Computed values

compound, space group, functional, result
Ca-Cu-Zn compound Ca3Cu6Zn2, Im-3m, r²SCAN, magnitude of CQ(Cu) 28.2 MHz; max. NQR freq. (Cu) 14.1 MHz; EFG Vzz (Zn) 6.89 ×10²¹ V/m²; η of the EFG at Zn 0.00; magnitude of CQ(Zn) 20.3 MHz; max. NQR freq. (Zn) 6.10 MHz
ordered CaMg0.5Zn1.5Pt2, P-4m2, r²SCAN, magnitude of CQ(Mg) 1.28 MHz; max. NQR freq. (Mg) 0.384 MHz
barium platinum aluminum phosphide Ba2Pt6AlP, R-3m, r²SCAN, magnitude of CQ(Al) 15.1 MHz; max. NQR freq. (Al) 4.53 MHz; EFG Vzz (P) 0.05 ×10²¹ V/m²; η of the EFG at P 0.00
ordered Ba0.5Sr0.5MgBi2, I4mm, r²SCAN+rVV10, magnitude of CQ(Sr) 5.01 MHz; max. NQR freq. (Sr) 0.835 MHz; EFG Vzz (Mg) 0.07 ×10²¹ V/m²; η of the EFG at Mg 0.75; magnitude of CQ(Mg) 0.316 MHz; max. NQR freq. (Mg) 0.087 MHz
potassium thioantimonite (K3SbS3), P213, r²SCAN+rVV10, magnitude of CQ(S) 24.1 MHz; max. NQR freq. (S) 12.1 MHz
C12H20Ca2CuN6O22, P-1, r²SCAN+U+rVV10, magnitude of CQ(Cu) 79.7 MHz; max. NQR freq. (Cu) 40.4 MHz
HgBeO2, I-42d, r²SCAN, magnitude of CQ(O) 1.95 MHz; max. NQR freq. (O) 0.522 MHz
calcium cobalt phosphide CaCoP, C2/m, r²SCAN, magnitude of CQ(Co) 34.4 MHz; max. NQR freq. (Co) 7.16 MHz; EFG Vzz (P) 6.37 ×10²¹ V/m²; η of the EFG at P 0.53